Computed values

compound & symmetry & functional & result \\
\hline
NpTh2Sr3N6 & No. 12 & DFT-r2SCAN & electron effective mass for density of states calculations 0.59 m_0; effective conduction band density of states (300 K) 1.1e+19 cm^-3; energy separation to the next conduction band of the same spin 0.50 eV; separation between Ec↑ and Ec↓ 0.10 eV; effective mass (holes) 2.1 m_0; hole density-of-states effective mass 2.9 m_0 \\
USc6O12 & No. 148 & DFT-r2SCAN & electron effective mass for density of states calculations 21 m_0; effective conduction band density of states (300 K) 2.5e+21 cm^-3; energy separation to the next conduction band 0.71 eV; effective mass (holes) 3.2 m_0; hole density-of-states effective mass 10 m_0; effective density of states in the valence band at 300 K 8e+20 cm^-3 \\
K3CrH7 & Fmm2 & DFT-r2SCAN & electron effective mass for density of states calculations 1.7 m_0; effective conduction band density of states (300 K) 5.4e+19 cm^-3; energy separation to the next conduction band of the same spin 0.32 eV; hole density-of-states effective mass 31 m_0; effective density of states in the valence band at 300 K 4.4e+21 cm^-3; energy separation to the next valence band of the same spin 0.00 eV \\
RuGaBa2O6 & No. 225 & DFT-r2SCAN & electron effective mass for density of states calculations 2.0 m_0; effective conduction band density of states (300 K) 7.1e+19 cm^-3; energy separation to the next conduction band of the same spin 0.36 eV; effective mass (holes) 2.6 m_0; hole density-of-states effective mass 3.2 m_0; effective density of states in the valence band at 300 K 1.4e+20 cm^-3 \\
Tc2ScO8Cl & No. 164 & DFT-r2SCAN & electron effective mass for density of states calculations 2.0 m_0; effective conduction band density of states (300 K) 7.3e+19 cm^-3; energy separation to the next conduction band 0.00 eV; effective mass (holes) 7.4 m_0; hole density-of-states effective mass 22 m_0; effective density of states in the valence band at 300 K 2.6e+21 cm^-3 \\
Li2PbI4 & C2/m & r2SCAN+rVV10 & electron effective mass for density of states calculations 0.43 m_0; effective conduction band density of states (300 K) 7.1e+18 cm^-3; energy separation to the next conduction band 0.69 eV; effective mass (holes) 0.83 m_0; hole density-of-states effective mass 1.1 m_0; effective density of states in the valence band at 300 K 3.1e+19 cm^-3 \\
RhCeSi & No. 62 & DFT-r2SCAN & electron effective mass for density of states calculations 9.4 m_0; effective conduction band density of states (300 K) 7.2e+20 cm^-3; energy separation to the next conduction band of the same spin 0.00 eV; effective mass (holes) 3.3 m_0; hole density-of-states effective mass 9.1 m_0; effective density of states in the valence band at 300 K 6.9e+20 cm^-3 \\
SrGeSe2 & No. 26 & r2SCAN+rVV10 & electron effective mass for density of states calculations 0.48 m_0; effective conduction band density of states (300 K) 8.4e+18 cm^-3; energy separation to the next conduction band 0.36 eV; effective mass (holes) 0.57 m_0; hole density-of-states effective mass 1.1 m_0; effective density of states in the valence band at 300 K 3.1e+19 cm^-3 \\
La2OCl3 & C2/m & r2SCAN+rVV10 & electron effective mass for density of states calculations 8.9 m_0; effective conduction band density of states (300 K) 6.7e+20 cm^-3; energy separation to the next conduction band 0.01 eV; effective mass (holes) 24 m_0; hole density-of-states effective mass 12 m_0; effective density of states in the valence band at 300 K 1.1e+21 cm^-3 \\
MoCa2SrO6 & No. 14 & DFT-r2SCAN & electron effective mass for density of states calculations 1.4 m_0; effective conduction band density of states (300 K) 4.2e+19 cm^-3; energy separation to the next conduction band 0.13 eV; effective mass (holes) 5.2 m_0; hole density-of-states effective mass 6.4 m_0; effective density of states in the valence band at 300 K 4.1e+20 cm^-3 \\
Os2BaRb2O7 & No. 139 & DFT-r2SCAN & electron effective mass for density of states calculations 4.3 m_0; effective conduction band density of states (300 K) 2.2e+20 cm^-3; energy separation to the next conduction band of the same spin 0.00 eV; effective mass (holes) 4.2 m_0; hole density-of-states effective mass 7.4 m_0; effective density of states in the valence band at 300 K 5.1e+20 cm^-3 \\
Rb2Co(SO4)2·6H2O & P21/c & r2SCAN+U & electron effective mass for density of states calculations 22 m_0; effective conduction band density of states (300 K) 2.6e+21 cm^-3; energy separation to the next conduction band of the same spin 0.00 eV; separation between Ec↑ and Ec↓ 0.94 eV; hole density-of-states effective mass 15 m_0; effective density of states in the valence band at 300 K 1.5e+21 cm^-3 \\
CrP2O7 & No. 14 & r2SCAN+U & electron effective mass for density of states calculations 5.7 m_0; effective conduction band density of states (300 K) 3.4e+20 cm^-3; energy separation to the next conduction band of the same spin 0.00 eV; separation between Ec↑ and Ec↓ 1.95 eV; effective mass (holes) 7.3 m_0; hole density-of-states effective mass 6.3 m_0 \\
Cs2CeP2O8 & No. 164 & DFT-r2SCAN & electron effective mass for density of states calculations 38 m_0; effective conduction band density of states (300 K) 5.9e+21 cm^-3; energy separation to the next conduction band 0.12 eV; effective mass (holes) 6.4 m_0; hole density-of-states effective mass 17 m_0; effective density of states in the valence band at 300 K 1.7e+21 cm^-3 \\
CuPO4 & No. 9 & r2SCAN+rVV10 & electron effective mass for density of states calculations 6.7 m_0; effective conduction band density of states (300 K) 4.4e+20 cm^-3; energy separation to the next conduction band 0.19 eV; effective mass (holes) 3.3 m_0; hole density-of-states effective mass 4.7 m_0; effective density of states in the valence band at 300 K 2.6e+20 cm^-3 \\
Gd3NCl6 & No. 2 & DFT-r2SCAN & electron effective mass for density of states calculations 41 m_0; effective conduction band density of states (300 K) 6.6e+21 cm^-3; energy separation to the next conduction band of the same spin 0.01 eV; effective mass (holes) 10 m_0; hole density-of-states effective mass 9.1 m_0; effective density of states in the valence band at 300 K 6.9e+20 cm^-3 \\
IrHfCaO6 & No. 163 & DFT-r2SCAN & electron effective mass for density of states calculations 4.6 m_0; effective conduction band density of states (300 K) 2.5e+20 cm^-3; energy separation to the next conduction band of the same spin 0.00 eV; effective mass (holes) 4.5 m_0; hole density-of-states effective mass 4.3 m_0; effective density of states in the valence band at 300 K 2.2e+20 cm^-3 \\
K3AsF6Cl2 & No. 12 & DFT-r2SCAN & electron effective mass for density of states calculations 1.1 m_0; effective conduction band density of states (300 K) 2.8e+19 cm^-3; energy separation to the next conduction band 1.88 eV; effective mass (holes) 5.4 m_0; hole density-of-states effective mass 6.2 m_0; effective density of states in the valence band at 300 K 3.9e+20 cm^-3 \\
PuTb3Cs3S8 & No. 166 & r2SCAN+rVV10 & electron effective mass for density of states calculations 6.2 m_0; effective conduction band density of states (300 K) 3.9e+20 cm^-3; energy separation to the next conduction band of the same spin 0.09 eV; separation between Ec↑ and Ec↓ 1.14 eV; effective mass (holes) 1.9 m_0; hole density-of-states effective mass 2.2 m_0 \\
Li3B5O10H2 & No. 92 & DFT-r2SCAN & electron effective mass for density of states calculations 0.65 m_0; effective conduction band density of states (300 K) 1.3e+19 cm^-3; energy separation to the next conduction band 0.39 eV; effective mass (holes) 25 m_0; hole density-of-states effective mass 20 m_0; effective density of states in the valence band at 300 K 2.2e+21 cm^-3 \\
Cs2MgPo2 & Ibam & r2SCAN+rVV10 & electron effective mass for density of states calculations 0.21 m_0; effective conduction band density of states (300 K) 2.4e+18 cm^-3; energy separation to the next conduction band 1.16 eV; effective mass (holes) 1.3 m_0; hole density-of-states effective mass 1.3 m_0; effective density of states in the valence band at 300 K 3.7e+19 cm^-3 \\
U3MgBa4O12 & No. 12 & r2SCAN+U & electron effective mass for density of states calculations 4.9 m_0; effective conduction band density of states (300 K) 2.7e+20 cm^-3; energy separation to the next conduction band of the same spin 0.00 eV; separation between Ec↑ and Ec↓ 0.35 eV; hole density-of-states effective mass 13 m_0; effective density of states in the valence band at 300 K 1.2e+21 cm^-3 \\
TbSm2K3Se6 & No. 12 & r2SCAN+rVV10 & electron effective mass for density of states calculations 1.3 m_0; effective conduction band density of states (300 K) 3.9e+19 cm^-3; energy separation to the next conduction band 0.37 eV; effective mass (holes) 0.71 m_0; hole density-of-states effective mass 1.4 m_0; effective density of states in the valence band at 300 K 4e+19 cm^-3 \\
InGaF6 & R-3 & DFT-r2SCAN & electron effective mass for density of states calculations 0.51 m_0; effective conduction band density of states (300 K) 9.3e+18 cm^-3; effective mass (holes) 6.9 m_0; hole density-of-states effective mass 13 m_0; effective density of states in the valence band at 300 K 1.1e+21 cm^-3; VB1–VB2 splitting 0.00 eV \\
U3CaBa4O12 & No. 12 & r2SCAN+U & electron effective mass for density of states calculations 4.7 m_0; effective conduction band density of states (300 K) 2.6e+20 cm^-3; energy separation to the next conduction band of the same spin 0.00 eV; separation between Ec↑ and Ec↓ 0.36 eV; effective mass (holes) 30 m_0; hole density-of-states effective mass 9.1 m_0 \\
C10H6F2N4 & P-1 & r2SCAN+rVV10 & electron effective mass for density of states calculations 6.0 m_0; effective conduction band density of states (300 K) 3.7e+20 cm^-3; energy separation to the next conduction band 0.25 eV; effective mass (holes) 10 m_0; hole density-of-states effective mass 8.2 m_0; effective density of states in the valence band at 300 K 5.9e+20 cm^-3 \\
Ir3RhK4S8 & No. 166 & DFT-r2SCAN & electron effective mass for density of states calculations 1.4 m_0; effective conduction band density of states (300 K) 4.1e+19 cm^-3; energy separation to the next conduction band 0.37 eV; effective mass (holes) 1.2 m_0; hole density-of-states effective mass 4.8 m_0; effective density of states in the valence band at 300 K 2.7e+20 cm^-3 \\
Ag2SnTeSe2 & Cmc21 & r2SCAN+rVV10 & electron effective mass for density of states calculations 0.053 m_0; effective conduction band density of states (300 K) 3.1e+17 cm^-3; energy separation to the next conduction band 0.72 eV; effective mass (holes) 0.77 m_0; hole density-of-states effective mass 1.3 m_0; effective density of states in the valence band at 300 K 3.9e+19 cm^-3 \\
WLaRa2O6 & No. 166 & r2SCAN+U & electron effective mass for density of states calculations 2.6 m_0; effective conduction band density of states (300 K) 1.1e+20 cm^-3; energy separation to the next conduction band of the same spin 0.00 eV; effective mass (holes) 4.0 m_0; hole density-of-states effective mass 6.2 m_0; effective density of states in the valence band at 300 K 3.9e+20 cm^-3 \\
CuFrO & No. 63 & r2SCAN+rVV10 & electron effective mass for density of states calculations 1.4 m_0; effective conduction band density of states (300 K) 4.3e+19 cm^-3; energy separation to the next conduction band 0.19 eV; effective mass (holes) 0.81 m_0; hole density-of-states effective mass 2.1 m_0; effective density of states in the valence band at 300 K 7.7e+19 cm^-3 \\
C16H14CdO7 & No. 2 & r2SCAN+rVV10 & electron effective mass for density of states calculations 7.7 m_0; effective conduction band density of states (300 K) 5.3e+20 cm^-3; energy separation to the next conduction band 0.02 eV; hole density-of-states effective mass 13 m_0; effective density of states in the valence band at 300 K 1.1e+21 cm^-3; VB1–VB2 splitting 0.31 eV \\
Mo2GaKO8 & No. 15 & DFT-r2SCAN & electron effective mass for density of states calculations 7.8 m_0; effective conduction band density of states (300 K) 5.4e+20 cm^-3; energy separation to the next conduction band 0.00 eV; effective mass (holes) 12 m_0; hole density-of-states effective mass 11 m_0; effective density of states in the valence band at 300 K 9.6e+20 cm^-3 \\